compound, case, functional, remark, standard reduction potential E° versus the standard hydrogen electrode [V]
aqueous half-reaction [TiOCl3(OH)]²⁻ + H2O + H⁺ + e⁻ ⇌ [TiCl3(OH)2(H2O)]²⁻, -, r2SCAN-D4/SMD//B3LYP-D4 with no outer waters, the same calculation in ωB97M-V/SMD missed its lab check; the method's mean absolute error on like measurements is 0.26 V, -0.78
the aqueous half-reaction [AsO3(C6H5O2)]²⁻ + 2 H⁺ + 2 e⁻ ⇌ [AsO(C6H4O2)(OH)]²⁻ + H2O, "ligand, in any protonation state: catecholate", DLPNO-CCSD(T)/CBS//B3LYP-D4 plus ωB97M-V/SMD solvation with no outer waters, the same calculation in ωB97M-V/SMD missed its lab check; the method's mean absolute error on like measurements is 0.29 V, 0.30
reduction half-reaction [WO2Cl(OH)(H2O)2] + H⁺ + e⁻ ⇌ [WOCl(OH)2(H2O)2] in aqueous solution, -, PBE0-D3(BJ)/SMD//B3LYP-D4 with 12 explicit outer waters, the method's mean absolute error on like measurements is 0.19 V, -0.32
aqueous reduction reaction [Cu(C5H10NO2S)(H2O)3]⁺ + e⁻ ⟶ [Cu(C5H10NO2S)(H2O)2] + H2O, "ligand, in any protonation state: L-methioninate", ωB97M-V/SMD//B3LYP-D4 with 12 explicit outer waters, the method's mean absolute error on like measurements is 0.19 V, 0.03